Simulation summary

InGaZnO$_{4}$ (amorphous), O atom (neighbours Ga at 1.81 Å (which has 4 O), Zn at 1.96 Å (4 O), In at 2.00 Å (4 O); 2.56 Å from the defect) at an O vacancy (charge +2; the missing O was bonded to 2 In and 1 Zn; nearest metals In at 2.0 Å, In at 2.1 Å, Zn at 2.8 Å, Zn at 3.5 Å and Ga at 3.6 Å), broadened by 1 eV, energy scale aligned to the experimental peak of ZnO by r²SCAN with a full core hole (remark: not checked against measurements; a learned potential made the glass; includes a lasting rearrangement of the glass) → O K-edge XANES peak height (absolute cross section, peak 1 of 2) 0.94 Mb, O K-edge absorption cross section at the 2nd of 2 peaks 0.39 Mb
Ge (Fd-3m) with Tl on 1.56% of the Ge sites (6.8×10²⁰ cm⁻³), periodic array of neutral dopants, at the undoped r2SCAN lattice, no spin-orbit coupling, conduction band edge taken at L by DFT-r2SCAN (remark: not checked against measurements) → Fermi velocity relative to that of the undoped band, corrected for supercell zone folding 0.99, spectral weight of the unfolded band at the Fermi surface 81 %, contribution of thallium orbitals to the band on the Fermi surface (FS) 5.6 %, percentage contribution of the replaced atom to the undoped band at the Fermi level 1.6 %